First-principles data

Ir-Al compound IrAl<sub>3</sub> in P6<sub>3</sub>/mmc, hexagonal, (0001) surface plane, 3.9 Å slab; GGA-PBEsol; surface energy per unit area: 1.8 J m⁻²
Zr<sub>6</sub>Ti<sub>10</sub>PN<sub>15</sub> in C222, orthorhombic; OFR2; N(E) within ~0.4 eV of E<sub>F</sub>: 0.430 states/eV per atom
Zr-Ir-Cu-Al compound ZrIrCuAl in F-43m, cubic; PET-OMat-S (machine-learned potential); formation energy: -0.6 eV atom⁻¹
niobium molybdenum platinum silicide (NbMo<sub>2</sub>Pt<sub>2</sub>Si<sub>6</sub>) in Cm, monoclinic; LDA; N(E) within ~0.4 eV of E<sub>F</sub>: 0.510 states/eV per atom
Sc3Se2S in Immm, (100) surface, 5.6 Å film; HSE06 (remark: doubtful: it includes the strain energy of another functional's geometry); surface energy per unit area: 0.9 J m⁻²
Zn8S3Te5 in Pm, neutral Zn vacancy (site 5 of 8), 32-atom cell; GGA-PBEsol; calculated widest gap in the density of states around E<sub>F</sub>: 0.678 eV; calculated energy separation between the highest filled and lowest empty states: 0.000 eV
Ta-W compound Ta<sub>10</sub>W in C2/m, monoclinic; EAM (force field); atomic volume: 18 Å³ per atom
Mg-Pt-Au compound Mg<sub>3</sub>PtAu<sub>2</sub> in P4/mmm, tetragonal; GGA-PBEsol; N(E) within ~0.2 eV of E<sub>F</sub>: 0.318 states/eV per atom; shear modulus (VRH average): 36.86 GPa; E<sub>Hill</sub>: 98.86 GPa; elastic constant C<sub>11</sub>: 122.8 GPa; elastic constant C<sub>12</sub>: 97.14 GPa; elastic constant C<sub>13</sub>: 91.82 GPa
CdAlAsS in R3m, rhombohedral; AFQMC; cohesive energy per atom: 3.407 eV atom⁻¹
sodium gallium fluoride (Na<sub>3</sub>GaF<sub>6</sub>) in R-3, rhombohedral, point defect Zn<sub>Ga</sub>, 1 of 4 replaced; r²SCAN+rVV10; calculated widest gap in the density of states around E<sub>F</sub>: 6.196 eV; calculated energy separation between the highest filled and lowest empty states: 0.000 eV
Pd4As in P-421c, (101) surface, 7.6 Å film; r²SCAN; average nearest-neighbor distance: 2.395 Å; distance between the top and bottom atomic planes of the slab: 7.752 Å; minimum distance between any two atoms: 2.317 Å
H2CuFe2As2O10 in P-1; r²SCAN+rVV10 (remark: not the ground state); max. atomic spin moment m<sub>s</sub>: 4.032 μ_B